Q: What does DFT-HSE06 give for orthorhombic Cd2Pb3Sn3S8 (space group Pmm2) (+1.5% [100] uniaxial strain, lateral dimensions fixed)?
A: The theoretical lowest direct bandgap is 0.274 eV.